DFT results

r²SCAN+rVV10 run on Sc3Zr6Ga2Ge6Te in Pmmn finished: net moment = 0.0 μB per atom
r²SCAN+rVV10 run on ordered InSb0.25P0.75 in I-42m, tetragonal finished: net moment = 0.0 μB per atom
r²SCAN run on Bi3NiMn4 in P2/m, monoclinic finished: net moment = 2.0 μB per atom
r²SCAN run on Au4La2Rb in I4/mmm, tetragonal finished: net moment = 0.0 μB per atom
r²SCAN run on RaAcS2 in Fd-3m finished: net moment = 0.0 μB per atom
r²SCAN+rVV10 run on CsSc7In6Te14 in R-3 finished: net moment = 0.0 μB per atom
r²SCAN run on Ca3NaGeSe3 in I-43m, cubic finished: net moment = 0.0 μB per atom
PBEsol run on TaWAu in P4/nmm finished: net moment = 0.0 μB per atom
r²SCAN+rVV10 run on ordered Sn0.5Ge0.5F4 in C2/m, monoclinic finished: net moment = 0.0 μB per atom
r²SCAN+rVV10 run on AlZnPt2 in P21, monoclinic finished: net moment = 0.0 μB per atom
r²SCAN run on CuNbO3 in C2/m finished: net moment = 0.0 μB per atom
PBEsol run on ZrSiSe in P4/nmm, tetragonal finished: net moment = 0.0 μB per atom